SrCd₂Br₆ (space group P-62m) was studied in vdW-DF3-opt1, where its volume equals 26.7 A^3/atom.

Sn₄HgSe₅ (space group I4/m) was studied in LDA, where its volume equals 24.9 A^3/atom.

MgSc2Hf (space group P4/mmm) was studied in MS1, where its density of electronic states g(E) within roughly 0.2 eV on either side of the Fermi level equals 0.900 states/eV per atom and its mean magnitude of the group velocity on the Fermi surface equals 2.556 10⁵ m/s.

Pb2CdSnTe4 (space group R-3m) was studied in r2SCAN (remark: without LO-TO splitting), where its highest phonon wavenumber at q = 0 (without LO–TO splitting) equals 129 cm-1.

InNaRb₂Br₄ (space group P2/m) was studied in r2SCAN+SOC, where its computed E_gap equals 3.20 eV.

Within r2SCAN, Al₄In₂N₃P₃ (space group Cm) is found to have a computed E_gap of 0.55 eV.

Within PBEsol, chalcopyrite AlAgTe₂ (at 2 gigapascals) (remark: without LO-TO splitting) is found to have a highest phonon wavenumber at q = 0 (without LO–TO splitting) of 326 cm-1.

3R-MoTe₂ (at 1.5 gigapascals) was studied in PBEsol on HSE06 bands+SOC (remark: doubtful), where its electron mobility (directional average, 300 K) equals 141.8 cm2/V·s, its basal-plane electron mobility at room temperature equals 124.6 cm2/V·s, its electron mobility (∥ c, 300 K) equals 176.3 cm2/V·s and its μh,c (300 K) equals 28.65 cm2/V·s.